Simulation summary

formula	space group	method	remark	energy relative to the composition-weighted average of YOCl and YOBr in their P4/nmm forms [meV per atom]
tetragonal ordered YOBr0.75Cl0.25	I4mm, tetragonal	DFT-PBEsol	doubtful: it includes the strain energy of another functional's geometry	7.396
tetragonal ordered YOBr0.25Cl0.75	I4mm, tetragonal	DFT-PBEsol	doubtful: it includes the strain energy of another functional's geometry	19.75